First-principles data

Formula  Space group  System  Functional  Remark  Result
CuGePSe  Pca21  -  DFT-r2SCAN  -  average volume per atom 20.3 Å³ per atom
film of BaMg2P2(0001) (P-3m1) on GaP(111)B (F-43m), coincidence cell 2  -  -  r2SCAN+rVV10  -  ideal work of separation 1.37 J m⁻²; shortest distance across the interface 2.50 Å; interface dipole -1.76 eV
PtTe2(0001) (P-3m1)/SrF2(111) (Fm-3m) contact  -  -  r2SCAN+rVV10 with HSE06 band edges  this method failed a lab check: a barrier's change between two metals on one substrate  electron Schottky barrier 4.17 eV; hole Schottky barrier 4.90 eV
Pm-3m TbMg(100) on Pnma YCuS2(101)  -  -  r2SCAN+rVV10  this method failed a lab check: work of separation  ideal work of separation 2.22 J m⁻²
Fm-3m Co(100) on R-3m NaTmS2(10-14)  -  -  r2SCAN+rVV10  -  shortest distance across the interface 2.44 Å; interface dipole 1.07 eV
P-62m TaN(10-10) on I4/m Ba2CaWO6(101)  -  -  r2SCAN+rVV10  -  shortest distance across the interface 2.02 Å; interface dipole 3.43 eV
Ga-terminated Ti2GaC(0001) (211 MAX type)/Sn(100) interface  -  -  r2SCAN+rVV10  -  ideal work of separation 1.46 J m⁻²; interfacial work of adhesion (bounded above by 2γ of the metal) 1.19 J m⁻²; Young's contact angle 0 °; equilibrium interfacial distance d0 2.42 Å
intermetallic Fe2Co3  I4/mmm, #139  (110) surface plane  DFT-r2SCAN  -  surface energy γ 2.68 J m⁻²
I41/amd Sn(110) on I4/mcm Hf2Ge(211), fit 3  -  -  r2SCAN+rVV10  -  ideal work of separation 2.30 J m⁻²; shortest distance across the interface 2.78 Å; ΔΦ (film relative to the substrate) 0.292 eV
P41212 MgAs4(101) on Pnma LaAsTe(100)  -  -  r2SCAN+rVV10 with HSE06 band edges  -  valence band lineup (film measured from the substrate) -0.137 eV; conduction band lineup (film measured from the substrate) 0.811 eV
film of Hf3Al3C5(0001) (P6_3/mmc) on CsAgO(110) (I4/m)  -  -  r2SCAN+rVV10  -  shortest distance across the interface 1.73 Å; interface dipole 2.36 eV
Fm-3m Al(110) on Pnma Ca2Sn(001), fit 3  -  -  r2SCAN+rVV10  this method failed a lab check: work of separation  ideal work of separation 1.24 J m⁻²
film of SrS2(001) (I4/mcm) on SnTe(100) (Fm-3m)  -  -  r2SCAN+rVV10  -  ideal work of separation 1.22 J m⁻²; shortest distance across the interface 2.44 Å; interface dipole 2.30 eV
intermetallic CaLaAg4  Imm2, #44  -  DFT-r2SCAN  -  calculated Eg 0.00 eV
film of ZrRu(100) (Pm-3m) on PdSe(001) (P4_2/mbc)  -  -  r2SCAN+rVV10  -  shortest distance across the interface 2.58 Å; interface dipole -0.862 eV
InAs(110) (F-43m) grown on Cs2SnCl6(110) (Fm-3m)  -  -  r2SCAN+rVV10 with HSE06 band edges  -  valence band lineup (film measured from the substrate) 3.19 eV; conduction band lineup (film measured from the substrate) -0.443 eV